Calculated properties

ScCoRhSn (Pmmm) | RPA@PBEsol (remark: doubtful: it includes the strain energy of another functional's geometry) | ΔE_mix vs. P4/mmm ScCo₂Sn and P4/mmm ScRh₂Sn 14.72 meV atom⁻¹